Simulation summary

Crystal, System, Theory, Remark, Result
HfF2* dissociation to HfF* + F* on the HfN(100) surface exposing both Hf and N, -, RPBE//rev-vdW-DF2, this method puts whole depositions too far uphill, ΔEr (each adsorbed species calculated separately) 0.53 eV
N2* dissociation to 2 N* on NH/Ir(211) at a coverage of 9.1 NH/nm², supercell area of 1.09 nm², RPBE//rev-vdW-DF2, "not checked against measurements; the layer rearranges into a higher form than its reference, and a lower one may exist", ΔEr (each adsorbed species calculated separately) 1.88 eV
amorphous HfAl2O5 network, "reaction Al-O + H2 → Al-H + H-O of one molecule with one Al-O bond, local environment of one typical 1.79 Å bond: 4 O around the attacked Al, 1 Al and 2 Hf around the leaving O, whose remaining bonds make 120° and 128° with that bond", r2SCAN on r2SCAN+rVV10 geometries, the same calculation in r2SCAN+rVV10 missed its lab check on reaction energies; a learned potential made the glass; other bonds change too; the search is unsure in glasses with a metal; the attacked bond doesn't fully break, product-state energy with the free molecule plus empty glass as the zero of energy (negative = more stable) 2.09 eV
"Si0.5Ge0.5(100)-(2×1), with one F on each dimer atom", "etch step (*Ge)(*Si)GeF2 + F2(g) → (*Ge)GeF3 + *SiF (F2 breaking the Ge-Si back bond; once the site has reacted with 1 F2), at the Ge that starts bonded to F at 1.72, F at 1.78, Si at 2.40 and Ge at 2.43 Å, whose 2.40 Å bond breaks, 1.22 nm² cell", RPBE//r2SCAN+rVV10, not checked against measurements; one random arrangement of the alloy, energy of reaction from isolated reactants to product at the most favorable site sampled -5.83 eV